Q: What does r2SCAN+rVV10 give for the (100) face of RbNa(OH)₂ in I4/mcm, no. 140?
A: The χ (semilocal DFT) is 0.70 eV and the VBM depth below vacuum (semi-local functional) is 5.01 eV.